Simulation summary

According to HSE, RuCo2NiPtAl5 (space group Amm2) has a calculated energy band gap of 0.0 eV.

At the DD-RSH-CAM level, substitutional palladium on the indium site in epsilon-In2S3 (Pd doping level: 6.25%) (remark: doubtful: the k-mesh, or the interpolation on it, may be too coarse) shows a largest local magnetic moment (spin contribution) of 0.045 μB.

According to r²SCAN, Ti2NbHfO8 (space group Immm, orthorhombic) has a lattice constant a of 6.160 Å, a lattice constant b of 6.636 Å and a lattice parameter c of 6.673 Å.

At the r²SCAN+SOC level, Ir2Cu3Al5 (space group C2/m) shows an electronic DOS in a window of about ±0.4 eV centered on the Fermi energy of 0.298 states/eV per atom.

At the GGA-PBEsol level, a (11-20)-oriented surface of CdCaPH (space group P63mc, hexagonal) (slab thickness = 10.5 Å) shows a surface energy per unit area of 0.8 J/m².

According to rev-vdW-DF2, an ultrathin sheet of ReWS4 (space group P-1, triclinic) (2 ML) has an IP of 5.8 eV.

At the HSE level, a (1 0 0)-oriented surface of Co3Fe (space group I4/mmm, tetragonal) (slab thickness = 5.2 Å) (remark: doubtful: it includes the strain energy of another functional's geometry) shows a surface energy per unit area of 1.8 J/m².

At the HSE level, substitutional aluminum on the zinc site in ZnMg2BN3 (space group P63/mmc, hexagonal) (site fraction 1/6) (remark: doubtful: it includes the strain energy of another functional's geometry) shows a substitutional energy of -0.4 eV.

At the GGA-PBEsol level, TiZr3As4 (space group P3m1, trigonal) shows a cell volume per atom of 19 Å^3/atom.

According to HSE, a (11-20)-oriented surface of AlGa2InO6 (space group R-3, rhombohedral) (slab thickness = 7.8 Å) has an IP of 8.3 eV.

At the HSE level, Sn4Cd2SeS5 (space group Amm2, orthorhombic) shows a calculated energy band gap of 0.0 eV.

According to r²SCAN, substitutional silicon on the arsenic site in In4P2AsSb (space group I-42m, tetragonal) (site fraction 1/4) has a lattice constant a of 6.083 Å, a lattice parameter c of 12.34 Å, a mean dopant-site bond length (CN = 4) of 2.588 Å and a change in cell volume per atom of -0.249 %.

According to r²SCAN, substitutional tungsten on the titanium site (site 3 of 3) in PtTi3Si4 (space group Pm, monoclinic) (site fraction 1/12) has a substitutional energy of 1.6 eV.

According to SCAN+rVV10, substitutional vanadium on the yttrium site in ThSi2-type YSi2 (space group I41/amd, tetragonal) (site fraction 1/10) has an electronic DOS in a window of about ±0.4 eV centered on the Fermi energy of 0.439 states/eV per atom, a net spin magnetisation per cell of 0.061 μB and a largest local magnetic moment (spin contribution) of 0.040 μB.

According to OFR2, ZrHfSc6 (space group Pmm2, orthorhombic) has a ΔHf of 0.0 eV per atom.

At the r²SCAN level, GaGeSb (space group P-3m1, trigonal) shows an electronic DOS in a window of about ±0.4 eV centered on the Fermi energy of 0.069 states/eV per atom.